{"compound": "Cs2RbTcO4", "space_group": "I-42m", "method": "r²SCAN", "volume per atom [A^3/atom]": 23.7}
{"compound": "MgWPd6", "space_group": "P4/mmm", "system": "neutral Pd-on-W antisite, 32-atom cell", "method": "r²SCAN", "mean outward NN displacement Δr around the defect [Å]": 0.048, "greatest distance moved by any host atom [Å]": 0.058}
{"compound": "MnCo2Pt5", "space_group": "Fmm2", "method": "MACE-MPA-0 (machine-learned potential)", "volume per atom [A^3/atom]": 14.5}
{"compound": "4Hb-TaSe2", "space_group": "No. 194", "system": "Sc_Ta center (site 1 of 2), 1 in 16", "method": "BEEF-vdW", "remark": "doubtful: the cells may differ in a second way, such as a distortion that only some of them made, so their differences needn't come from the stated change", "substitutional energy [eV]": -1.89}
{"compound": "tetragonal Al4 Cu1 Ni2 Pt1(1 1 0) surface", "space_group": "No. 99", "system": "4.1 Å film", "method": "HSE", "remark": "doubtful: it includes the strain energy of another functional's geometry", "surface formation energy [J/m2]": 1.41}
{"compound": "In6NP3As2", "space_group": "Pm", "method": "HSE", "calculated gap between the highest occupied and lowest unoccupied levels [eV]": 0.052}
{"compound": "rhombohedral Co4 Fe1 Ga3", "space_group": "No. 166", "method": "r²SCAN", "DOS within ~0.4 eV of EF [states/eV per atom]": 0.539, "spin polarisation in the vicinity of the Fermi level [%]": -10.95, "maximum atom-resolved spin moment [μ_B]": 3.011}
{"compound": "hexagonal B1 N1", "space_group": "No. 187", "system": "Au_B center (site 1 of 2), 3.12% Au", "method": "r2SCAN+rVV10", "a [Å]": 2.538, "c-axis length [Å]": 6.547, "mean dopant-site bond length (CN = 3) [Å]": 1.854, "change in cell volume per atom [%]": 3.153}
{"compound": "tetragonal Co4 Ni5(1 0 0) surface", "space_group": "No. 139", "system": "14.7 Å film", "method": "HSE", "workfunction [eV]": 4.21}
{"compound": "rhombohedral Bi3 Se4", "space_group": "No. 166", "method": "HSE06+D3(BJ)", "DOS within ~0.4 eV of EF [states/eV per atom]": 0.307}
{"compound": "half-Heusler TiIrAs", "space_group": "F-43m", "system": "(110) surface, 10.4 Å film", "method": "r²SCAN", "EA [eV]": 4.22}
{"compound": "monoclinic Cu1 Mn1 Sr1 Te3(0 1 0) surface", "space_group": "No. 11", "system": "4.1 Å film", "method": "HSE", "maximum atom-resolved spin moment [μ_B]": 4.447}
{"compound": "Mg2Mo3O8", "space_group": "P63mc", "method": "PBEsol+DMFT", "max. long-lived d moment (PM state) [μ_B]": 0.000, "maximum equal-time d-shell moment [μ_B]": 1.577}
{"compound": "orthorhombic As2 Te2 Ti1 Zr1(1 0 0) surface", "space_group": "No. 44", "system": "3.6 Å film", "method": "GGA-PBEsol", "⟨dNN⟩ [Å]": 2.577, "film thickness (nucleus to nucleus) [Å]": 2.866, "closest atom–atom distance [Å]": 2.471}
{"compound": "rhombohedral Hg1 Mg1 S2", "space_group": "No. 166", "system": "I_S center, 1 in 14", "method": "AK13", "calculated maximum gap around the Fermi energy [eV]": 1.712, "calculated gap between the highest occupied and lowest unoccupied levels [eV]": 0.000}
{"compound": "tetragonal Au6 Cu1", "space_group": "No. 123", "system": "Vac_Au^0 center (8-fold site), 28-atom cell, Cu-rich", "method": "r²SCAN", "E_f [eV]": 1.03}
{"compound": "orthorhombic Fe2 Ge1 O5(0 0 1) surface", "space_group": "No. 63", "system": "9.4 Å film", "method": "r²SCAN", "magnetic moment [μB/atom]": 1.01}
{"compound": "Ba2YB2O6Cl", "space_group": "P21/m", "system": "neutral O vacancy (site 2 of 4), 48-atom cell", "method": "evGW0@r2SCAN", "calculated maximum gap around the Fermi energy [eV]": 4.381, "calculated gap between the highest occupied and lowest unoccupied levels [eV]": 4.381}
{"compound": "RuCo4Ni", "space_group": "Amm2", "system": "(010) surface, 6.3 Å film", "method": "HSE", "remark": "doubtful: it includes the strain energy of another functional's geometry", "surface formation energy [J/m2]": 1.66}
{"compound": "CrAl", "space_group": "Pnma", "system": "(010) surface, 4.1 Å film", "method": "PBEsol+SOC", "magnetic moment [μB/atom]": 0.08}
{"compound": "AgCuSb", "space_group": "P4/nmm", "system": "As substituting for Sb, 1 in 8", "method": "HSE", "DOS within ~0.4 eV of EF [states/eV per atom]": 0.260}
{"compound": "Co5Al4Ge", "space_group": "P4/mmm", "system": "Fe substituting for Co (site 2 of 3), 1 in 20", "method": "N12", "DOS within ~0.4 eV of EF [states/eV per atom]": 0.514, "spin polarisation in the vicinity of the Fermi level [%]": 8.63, "net spin magnetic moment per cell [μ_B]": 4.359, "maximum atom-resolved spin moment [μ_B]": 0.512}
{"compound": "rhombohedral Al1 B2 La1 O6", "space_group": "No. 148", "system": "S_O center, 2.38% S", "method": "HSE", "calculated maximum gap around the Fermi energy [eV]": 6.009, "calculated gap between the highest occupied and lowest unoccupied levels [eV]": 6.009}
{"compound": "hexagonal P1 Te1 Y2", "space_group": "No. 194", "method": "MS-B86bl", "DOS within ~0.2 eV of EF [states/eV per atom]": 0.425}